Simulation summary

r2SCAN predicts that α-Ga2O3 (R-3c) with 1.56 % of the Ga atoms substituted by Zr, i.e. 6.5×10²⁰ Zr per cm³ (neutral dopants in a periodic supercell, undoped r2SCAN lattice parameters, without SOC) (remark: the same calculation in HSE06 missed its lab check) has a m*_opt (undoped host, rigid bands, same electron concentration) of 0.374 m0 and an unscreened plasma frequency ħω_p (rigid-band model of the undoped host, same electron density) of 1.55 eV.
LAK on r²SCAN+rVV10 geometries gives 2H-MoS2 (P63/mmc) with Ti on 12.5% of the Mo sites (2.3×10²¹ cm⁻³) (bulk layered crystal, periodic array of neutral dopants, at the undoped r2SCAN+rVV10 lattice, no spin-orbit coupling) (remark: the same calculation in HSE06 missed its lab check) a conductivity effective mass of the undoped host with the same number of holes in the rigid-band model of 1.09 m0 and an unscreened plasma frequency ħω_p (rigid-band model of the undoped host, same hole density) of 2.42 eV.
LAK on r²SCAN geometries gives GaP:Mg (F-43m, N_Mg = 3.9×10²⁰ cm⁻³, 1.56% of Ga sites) (neutral dopants in a periodic supercell, undoped r2SCAN lattice parameters, without SOC) (remark: the same calculation in HSE06 missed its lab check) a conductivity effective mass of the undoped host with the same number of holes in the rigid-band model of 0.473 m0 and an unscreened plasma frequency ħω_p (rigid-band model of the undoped host, same hole density) of 1.06 eV.
r2SCAN gives AlP (F-43m) with Be on 1.56% of the Al sites (3.8×10²⁰ cm⁻³) (periodic array of neutral dopants, at the undoped r2SCAN lattice, no spin-orbit coupling) (remark: the same calculation in HSE06 missed its lab check) a conductivity effective mass of the undoped host with the same number of holes in the rigid-band model of 0.627 m0 and an unscreened plasma frequency ħω_p (rigid-band model of the undoped host, same hole density) of 0.914 eV.
HSE06 on r²SCAN geometries gives Si-doped BP (F-43m, 6.25% of P sites substituted, 2.7×10²¹ cm⁻³) (neutral dopants in a periodic supercell, undoped r2SCAN lattice parameters, without SOC) (remark: this method missed its lab check) a conductivity effective mass of the undoped host with the same number of holes in the rigid-band model of 0.442 m0 and an unscreened plasma frequency ħω_p (rigid-band model of the undoped host, same hole density) of 2.89 eV.
HSE06 on r²SCAN geometries gives Ge-substituted α-Ga2O3 (R-3c) ([Ge] = 1.3×10²¹ cm⁻³, 3.12% of Ga sites) (neutral dopants in a periodic supercell, undoped r2SCAN lattice parameters, without SOC) (remark: this method missed its lab check) a m*_opt (undoped host, rigid bands, same electron concentration) of 0.422 m0 and an unscreened plasma frequency ħω_p (rigid-band model of the undoped host, same electron density) of 2.06 eV.
LAK on r²SCAN geometries predicts that C-doped BAs (F-43m, 6.25% of As sites substituted, 2.3×10²¹ cm⁻³) (neutral dopants in a periodic supercell, undoped r2SCAN lattice parameters, without SOC) (remark: the same calculation in HSE06 missed its lab check) has a conductivity effective mass of the undoped host with the same number of holes in the rigid-band model of 0.388 m0 and an unscreened plasma frequency ħω_p (rigid-band model of the undoped host, same hole density) of 2.85 eV.
TASK on r²SCAN geometries predicts that GaP:Si (F-43m, N_Si = 3.9×10²⁰ cm⁻³, 1.56% of Ga sites) (neutral dopants in a periodic supercell, undoped r2SCAN lattice parameters, without SOC) (remark: the same calculation in HSE06 missed its lab check) has a m*_opt (undoped host, rigid bands, same electron concentration) of 0.356 m0 and an unscreened plasma frequency ħω_p (rigid-band model of the undoped host, same electron density) of 1.22 eV.
LAK on r²SCAN geometries gives AlAs:Se (F-43m, N_Se = 6.8×10²⁰ cm⁻³, 3.12% of As sites) (neutral dopants in a periodic supercell, undoped r2SCAN lattice parameters, without SOC) (remark: the same calculation in HSE06 missed its lab check) a m*_opt (undoped host, rigid bands, same electron concentration) of 0.432 m0 and an unscreened plasma frequency ħω_p (rigid-band model of the undoped host, same electron density) of 1.48 eV.
LAK on r²SCAN+rVV10 geometries gives 2H-WSe2 (P63/mmc) with P on 2.08% of the Se sites (6.7×10²⁰ cm⁻³) (bulk layered crystal, periodic array of neutral dopants, at the undoped r2SCAN+rVV10 lattice, no spin-orbit coupling) (remark: the same calculation in HSE06 missed its lab check; the sampled k-points may miss some valleys) a hole optical effective mass (undoped host, same hole concentration, jellium background) of 0.830 m0 and an unscreened ħω_p (undoped host, same hole concentration in jellium) of 1.06 eV.
TASK on r²SCAN geometries gives Si-doped GaAlAs2 (P-4m2, 1.4×10²¹ cm⁻³, 12.5% of Ga sites substituted) (long-range-ordered alloy, regularly spaced neutral dopants, constrained to the pristine r2SCAN cell, no SO coupling) (remark: the same calculation in HSE06 missed its lab check; the sampled k-points may miss some valleys) an optical mass m_opt with the donors replaced by host atoms and jellium at the same free-electron count of 0.377 m0 and an unscreened plasma frequency of the undoped host with the same number of electrons in a jellium background of 2.24 eV.
LAK on r²SCAN geometries gives AlP:Se (F-43m, N_Se = 7.6×10²⁰ cm⁻³, 3.12% of P sites) (neutral dopants in a periodic supercell, undoped r2SCAN lattice parameters, without SOC) (remark: the same calculation in HSE06 missed its lab check) a m*_opt (undoped host, rigid bands, same electron concentration) of 0.450 m0 and an unscreened plasma frequency ħω_p (rigid-band model of the undoped host, same electron density) of 1.53 eV.